Task: estimate the r2SCAN result for Co3Rh2Ir (Cm, monoclinic) (+6.75% [010]/[001] shear strain).
Answer: density of states within about 0.2 eV of the Fermi level 0.965 states/eV per atom, spin polarisation near the Fermi level -19.55 % and largest spin moment on one atom 2.109 μB

Task: estimate the MACE-MPA-0 (machine-learned potential) result for SnHgSTe (P4/mmm, tetragonal).
Answer: lowest optical phonon at the zone centre (negative if imaginary) -123.7 cm⁻¹